{"formula": "LiAlS2", "sg": "P-3m1", "xc": "r2SCAN", "unit-cell parameter a [angstrom]": 3.478, "lattice constant c [angstrom]": 6.028, "crystallographic density Dx [g/cm^3]": 2.578, "⟨dNN⟩ [angstrom]": 2.466}